First-principles data

Compound & Symmetry & Method & Remark & Result \\
\hline
Pd2CuIn & P4/mmm & LDA (VWN) & - & density of states within about 0.2 eV of the Fermi energy 0.223 states/eV per atom; mean Fermi speed 6.312 10⁵ m/s \\
Ta3In & P4/mmm & HISS+SOC & - & bulk elastic modulus 180 GPa \\
SrZnSi & I4₁md & r2SCAN meta-GGA & doubtful & ρλ along the c-axis 196.6 10⁻¹⁶ Ω m² \\
ordered ZnS₀.₇₅Se₀.₁₂₅Te₀.₁₂₅ & R3m & Stillinger-Weber (force field) & - & lowest optical phonon frequency at Γ (imaginary shown as negative) 29.74 cm⁻¹ \\